Computed values

We ran HSE06 on Si₆Sn [C2/m] and found that its theoretical gap between filled and empty levels is 0.161 eV.